Calculated properties

Within optB88-vdW//rev-vdW-DF2, the reaction MoCp2Cl2* → MoCp2Cl* + Cl* on Mo(110) precovered with 11.4 Si per nm² (simulation cell of 1.75 nm² in the surface plane) (remark: the same calculation in rev-vdW-DF2 missed its lab check on clean surfaces' barriers) is found to have an energy of the transition state relative to the gas-phase reactant of -1.05 eV. the dissociation of adsorbed N2H4 into adsorbed NH2NH and H on Cl-precovered Ru(0001) (5.9 Cl atoms per nm²) (lateral cell area: 1.02 nm²) was studied in r2SCAN+rVV10//rev-vdW-DF2 (remark: the same calculation in rev-vdW-DF2 missed its lab check on clean surfaces' barriers; any barrier to entering the layer is left out), where its energy of the transition state relative to the gas-phase reactant equals -0.76 eV.